Calculated properties

| crystal | space group | case | theory | theoretical smallest direct gap [eV] |
|---|---|---|---|---|
| Al$_{4}$Te$_{2}$SeS | P3m1 | - | HSE | 2.195 |
| lithium niobate-type zinc metagermanate | - | ε$_{biax}$ = +2% in the (0001) plane | GW (G0W0@PBE) | 3.166 |